Computed values

- Cu2ZnGeTe4 (I-4): HSE06 net magnetic moment μ 0.0 Bohr magnetons per atom
- diamond cubic silicon (No. 227): evGW0 from r2SCAN minimum direct band gap (evGW0) 3.46 eV; vs measured: smallest direct gap = 3.5 eV (approximate value)
- Cd2SiTe4 (I-42m): r²SCAN formation energy from the elements -0.4 eV atom⁻¹
- PdSe2 (C2/c), (111) surface: r²SCAN surface energy per unit area 0.7 J/m2
- Ba3SrSb2O9 (P-1), (001) surface: r²SCAN ionisation energy 3.7 eV
- K3SbTe3 (P213), (100) surface: r2SCAN+rVV10 semilocal EA 2.55 eV, IE (semilocal DFT) 4.51 eV
- Ho<sub>2</sub>Hg<sub>3</sub>Pb<sub>3</sub> (No. 47), (112) facet: the study of adsorption in HSE06+D4 (starting from r2SCAN's structures) energy change on hydrogen adsorption using the HSE06 hybrid functional with Grimme's D4 dispersion -0.08 eV
- GdCuAl (No. 189): r²SCAN formation energy from the elements -0.4 eV atom⁻¹
- ScFe2SiC (Cmcm): r²SCAN modulus of rigidity 76 GPa, Young's modulus 197 GPa
- Zr<sub>2</sub>V<sub>3</sub>Si<sub>4</sub> (No. 62), (031) facet: r²SCAN surface energy per unit area 2.3 J/m2
- ScVGe (I4/mmm), (001) surface: r2SCAN+rVV10 work function 3.0 eV
- CeOsPN (No. 129): r²SCAN elongation ratio of the Wulff shape 1, equilibrium crystal shape (ECS) flatness 1.61, fraction of the Wulff shape covered by the predominant {hkl} family 24 %, mean specific surface energy of the Wulff polyhedron 1.46 J/m2, formation energy of a 5 nm nanoparticle -0.973 eV atom⁻¹, Wulff crystal sphericity 0.93
- sodium peroxide (No. 71), (013) facet: r²SCAN surface energy per unit area 0.5 J/m2
- GaB<sub>15</sub>Se<sub>16</sub> (No. 8): r2SCAN+D4 modulus of rigidity 35 GPa, Young's modulus 85 GPa
- Ge8Te7S (R3m): r2SCAN+rVV10 compression modulus 37 GPa
- MgTiN<sub>2</sub> (No. 62): r²SCAN formation energy from the elements -1.5 eV atom⁻¹
- BaGe<sub>3</sub> (No. 194): r²SCAN mean atomic volume 26 Å3/atom
- Sr<sub>5</sub>Sn<sub>2</sub>P<sub>6</sub> (No. 55): HSE06 net magnetic moment μ 0.0 Bohr magnetons per atom
- Sc3Cu4Ge4 (Immm): r²SCAN modulus of rigidity 72 GPa, Young's modulus 180 GPa
- YNiRh2B (P4/mmm), (212) surface, no spin: r²SCAN surface energy per unit area 2.3 J/m2
- Ti5VC3 (C2/m): r²SCAN compression modulus 149 GPa
- Zr<sub>4</sub>C<sub>3</sub> (No. 12), single tungsten impurity atom: r²SCAN ΔH<sub>sol</sub>(W) 1.03 eV, ΔH<sub>sol</sub>(W) at saturation 1.12 eV, change in crystal volume on incorporating a single tungsten impurity -6.5 Å³
- MgCdSn<sub>2</sub>P<sub>4</sub> (No. 82): TASK computed band-gap energy 2.0 eV
- bismuth(III) sulfate (No. 15), neutral oxygen-site vacancy: r²SCAN net magnetic moment of the vacancy supercell relative to the pristine supercell 0.00 μB